{"compound": "YPtAs", "space_group": "P63/mmc, No. 194", "system": "spin-unpolarized", "method": "DFT-r2SCAN", "rigidity modulus [GPa]": 49, "Young's modulus [GPa]": 130}
{"compound": "KAuI2", "space_group": "I-42m, No. 121", "method": "r2SCAN+rVV10", "volume [Å3/atom]": 38}
{"compound": "NbMoO2F4", "space_group": "I4/m", "method": "r2SCAN+U", "total magnetic moment per atom [μB/atom]": 0.0}
{"compound": "hR6-CaSi2", "method": "DFT-r2SCAN", "theoretical density [g/cc]": 2.44, "energy above the convex hull of competing phases [meV atom⁻¹]": -18, "cohesive energy of the solid [eV/atom]": 4.24, "Fermi-level density of states [per eV per atom]": 0.15, "experimental value": "density 2.399 g/cm³ (X-ray)"}
{"compound": "KEuMn2O6", "space_group": "P4/mmm", "method": "DFT-r2SCAN", "volume [Å3/atom]": 11}
{"compound": "Rb2AgMoF6", "space_group": "Fm-3m, No. 225", "method": "DFT-PBE", "total magnetic moment per atom [μB/atom]": 0.3}
{"compound": "Zr2Co2BeSi", "space_group": "Pmc21, No. 26", "method": "DFT-r2SCAN", "theoretical density [g/cc]": 6.66, "cohesive energy of the solid [eV/atom]": 5.41, "Fermi-level density of states [per eV per atom]": 0.40}
{"compound": "ArCr2CBr2", "space_group": "P-3m1, No. 164", "method": "r2SCAN+rVV10", "total magnetic moment per atom [μB/atom]": 0.0}
{"compound": "LiVMoCl6", "space_group": "P312, No. 149", "method": "r2SCAN+U+rVV10", "total magnetic moment per atom [μB/atom]": 0.0}
{"compound": "Fe(OH)Cl", "space_group": "Cmc21, No. 36", "method": "DFT-r2SCAN", "computed Eg (direct) [eV]": 1.17}
{"compound": "FeTi2VO7", "space_group": "Cc", "method": "r2SCAN+U", "volume [Å3/atom]": 10}
{"compound": "MgZnTiO4", "space_group": "P4322, No. 95", "method": "DD-r2SCANH with spin-orbit coupling", "computed band gap Eg [eV]": 5.4}
{"compound": "Rb2KOsO4", "space_group": "I4/mmm, No. 139", "method": "DFT-r2SCAN", "theoretical density [g/cc]": 4.99, "cohesive energy of the solid [eV/atom]": 4.24}
{"compound": "Pb2PdGe2O7", "space_group": "C2/c", "method": "DFT-r2SCAN", "theoretical density [g/cc]": 6.92, "cohesive energy of the solid [eV/atom]": 4.53}
{"compound": "Fe3O4(OH)", "space_group": "Cm, No. 8", "method": "DFT-r2SCAN", "theoretical density [g/cc]": 4.18, "cohesive energy of the solid [eV/atom]": 4.88}
{"compound": "Sr3Fe2O5Cl2", "space_group": "I4/mmm", "method": "DFT-PBE", "formation energy per atom [eV/atom]": -2.2}
{"compound": "Sr2La2N3Cl", "space_group": "R-3m, No. 166", "system": "spin-unpolarized", "method": "DFT-HSE06", "volume [Å3/atom]": 21}
{"compound": "Rb2CuFeCl6", "space_group": "P-3m1, No. 164", "method": "r2SCAN+rVV10", "computed Eg (direct) [eV]": 0.08}
{"compound": "NaH2F3", "space_group": "Cmcm", "method": "DFT-PBE", "volume [Å3/atom]": 12}
{"compound": "Cs2HfO3", "space_group": "Cmcm, No. 63", "method": "DFT-PBE", "volume [Å3/atom]": 22}
{"compound": "NaAlSe2", "space_group": "I-42d, No. 122", "method": "DFT-r2SCAN", "total magnetic moment per atom [μB/atom]": 0.0}
{"compound": "Na2BaNbO4F", "space_group": "I4/mcm, No. 140", "method": "the learned potential PET-MAD, at its own relaxed structure and not DFT's", "equilibrium volume predicted by a machine-learned interatomic potential [Å3/atom]": 15.59, "E_form (relaxed and evaluated with an ML potential) [eV/atom]": -2.840, "energy above hull after MLIP-only relaxation [meV atom⁻¹]": 85}
{"compound": "ScWB4", "space_group": "Cmmm, No. 65", "system": "spin-unpolarized", "method": "DFT-r2SCAN", "theoretical density [g/cc]": 8.25, "cohesive energy of the solid [eV/atom]": 6.79, "Fermi-level density of states [per eV per atom]": 0.19}
{"compound": "CsNbS2", "space_group": "P63/mmc, No. 194", "method": "HSE06+D3", "total magnetic moment per atom [μB/atom]": 0.0}